Compound & Symmetry & Case & Functional & out-of-plane strain normal to (001) [%] \\
\hline
In2AlSb3 & I-4m2 & +1% biaxial strain in the (001) plane & r2SCAN & -1.044 \\
Al5As2Sb3 & I-4m2 & +0.5% biaxial strain in the (001) plane & PBEsol & -0.515 \\
tetragonal InSc$_2$YN$_4$ & I$\bar{4}$m2, tetragonal & -1% biaxial strain in the (001) plane & PBE & 0.721 \\
tetragonal SnGeTe$_2$ & P4/mmm, tetragonal & +3% biaxial strain in the (001) plane & r2SCAN & -0.082 \\
tetragonal ScLiBa$_2$O$_4$ & P4/mmm, tetragonal & -0.5% biaxial strain in the (001) plane & PBEsol & 0.240 \\
tetragonal Ni$_6$PtFe & P4/mmm, tetragonal & +3% biaxial strain in the (001) plane & PBEsol & -3.736 \\
tetragonal copper zinc tin selenide (Cu$_2$ZnSnSe$_4$) & I$\bar{4}$2m, tetragonal & +1.6% biaxial strain in the (001) plane & PBEsol & -2.077 \\
tetragonal potassium palladium(II) chloride (K$_2$PdCl$_4$) & P4/mmm, tetragonal & -0.75% biaxial strain in the (001) plane & r2SCAN & 0.491 \\
Pd5InAs & P4/mmm & -1.5% biaxial strain in the (001) plane & PBEsol & 1.614 \\
TaNbAl6 & P4/mmm & -1% biaxial strain in the (001) plane & PBEsol & 0.376 \\
WO3 & P-421m & +0.75% biaxial strain in the (001) plane & PBE & -0.951 \\
tetragonal CuAgCeGe$_2$ & I$\bar{4}$m2, tetragonal & -0.5% biaxial strain in the (001) plane & PBE & 0.491 \\